Computed values

Y6CP2Te3 (C2/m); r2SCAN; worst-axis ρ$_{0λ}$: 59.6 ×10⁻¹⁶ Ω m²
HfTiAs (P4/nmm); r2SCAN; Ti quadrupolar coupling magnitude: 7.59 MHz; highest NQR transition frequency for Ti: 1.63 MHz; EFG tensor eigenvalue V$_{zz}$ for As: 1.37 ×10²¹ V/m²; electric field gradient asymmetry η at the arsenic nucleus: 0.00; As quadrupolar coupling magnitude: 10.3 MHz; highest NQR transition frequency for As: 5.14 MHz
TiGeTe$_6$ (C2/m); r²SCAN + SOC; valence-band spin splitting Δ$_v$: 0.00 meV; valence-band spin-splitting constant: 0.00 eV Å; spin-splitting energy ΔE (CB): 0.00 meV; SOC-induced spin-splitting parameter α (conduction band): 0.00 eV Å
Zr$_4$Zn (I4/m); r2SCAN; Zr 4d partial density of states at the Fermi level per eV per Zr atom: 0.98; Zn 3d partial density of states at the Fermi level per eV per Zn atom: 0.014